According to r2SCAN on r2SCAN+rVV10 geometries, a free film of polar orthorhombic (Pmn21) HfO2 (with water at a chemical potential of -1.5 eV from a free molecule's energy at 0 K, from bulk and surface energies alone) (remark: the same calculation in r2SCAN+rVV10 missed its lab check; rough under about 2 nm) has a thickness below which it is more stable than the monoclinic (P21/c) phase (at that phase's density) of 0.90 nm.